r2SCAN+rVV10 shifted to the HSE06 gap predicts that Rb3VTe3Se [R3m] has a theoretical onset above band gap of 0.02 eV, an onset of direct absorption at 10 per μm of 1.91 eV, a direct absorption at 589 nm of 18 per μm and an efficiency of an ideal solar cell 0.5 μm thick by direct absorption of 30.8 %. r2SCAN shifted to the HSE06 gap gives Cu3TaTe2S2 [Cmm2] a theoretical onset above band gap of 0.67 eV, an onset of direct absorption at 10 per μm of 2.85 eV, a direct absorption at 589 nm of 0.00 per μm and an efficiency of an ideal solar cell 0.5 μm thick by direct absorption of 7.8 %. r2SCAN+rVV10 shifted to the HSE06 gap gives Na2CaCdSb2 [Pmc21] a theoretical onset above band gap of 0.17 eV, an onset of direct absorption at 10 per μm of 2.06 eV, a direct absorption at 589 nm of 11 per μm and an efficiency of an ideal solar cell 0.5 μm thick by direct absorption of 25.8 %. r2SCAN+rVV10 shifted to the HSE06 gap gives Cs2Cu2Te3 [P-1] a theoretical onset above band gap of 0.29 eV, an onset of direct absorption at 10 per μm of 1.86 eV and an efficiency of an ideal solar cell 0.5 μm thick by direct absorption of 23.7 %. r2SCAN+rVV10 shifted to the HSE06 gap gives CsUSe2F [P21/m] a theoretical onset above band gap of 0.08 eV, an onset of direct absorption at 10 per μm of 2.89 eV, a direct absorption at 589 nm of 0.00 per μm and an efficiency of an ideal solar cell 0.5 μm thick by direct absorption of 9.8 %. r2SCAN shifted to the HSE06 gap + spin-orbit coupling gives SrAgPoF [P4/nmm] a theoretical onset above band gap of 0.09 eV, an onset of direct absorption at 10 per μm of 2.28 eV, a direct absorption at 589 nm of 7.8 per μm and an efficiency of an ideal solar cell 0.5 μm thick by direct absorption of 21.2 %. r2SCAN shifted to the HSE06 gap predicts that BiSc2IrO8 [Cmmm] has a theoretical onset above band gap of 0.13 eV, an onset of direct absorption at 10 per μm of 2.42 eV, a direct absorption at 589 nm of 0.00 per μm and an efficiency of an ideal solar cell 0.5 μm thick by direct absorption of 17.1 %. r2SCAN shifted to the HSE06 gap gives Ba2AgOsO6 [I4/m] a theoretical onset above band gap of 0.02 eV, an onset of direct absorption at 10 per μm of 1.24 eV, a direct absorption at 589 nm of 29 per μm and an efficiency of an ideal solar cell 0.5 μm thick by direct absorption of 32.3 %. r2SCAN shifted to the HSE06 gap predicts that Ra2Rh3O8 [P-1] has a theoretical onset above band gap of 0.11 eV, an onset of direct absorption at 10 per μm of 1.63 eV, a direct absorption at 589 nm of 44 per μm and an efficiency of an ideal solar cell 0.5 μm thick by direct absorption of 27.5 %. r2SCAN shifted to the HSE06 gap predicts that CaCu2S2 [Pnma] has a theoretical onset above band gap of 0.07 eV, an onset of direct absorption at 10 per μm of 2.74 eV, a direct absorption at 589 nm of 1.6 per μm and an efficiency of an ideal solar cell 0.5 μm thick by direct absorption of 21.1 %. r2SCAN+rVV10 shifted to the HSE06 gap gives Rb3SbSe4 [Pnma] a theoretical onset above band gap of 0.25 eV, an onset of direct absorption at 10 per μm of 2.80 eV, a direct absorption at 589 nm of 0.00 per μm and an efficiency of an ideal solar cell 0.5 μm thick by direct absorption of 9.4 %. r2SCAN shifted to the HSE06 gap predicts that BaNpMoO6 [P312] has a theoretical onset above band gap of 0.02 eV, an onset of direct absorption at 10 per μm of 2.43 eV, a direct absorption at 589 nm of 0.00 per μm and an efficiency of an ideal solar cell 0.5 μm thick by direct absorption of 12.3 %.